{"compound": "interstitial oxygen near the interface of a HfO2/SiO2 stack on Si0.5Ge0.5(001) strained to the Si lattice", "system": "6.7 Å into the Si0.5Ge0.5 from interface 1, the upper (001) face of Si0.5Ge0.5 against SiO2, bonded to 2 Si at charge 0", "method": "DFT-r2SCAN", "remark": "one site in one model; shallow levels aren't counted", "stable charge across the gap of Si0.5Ge0.5 [e]": 0.00}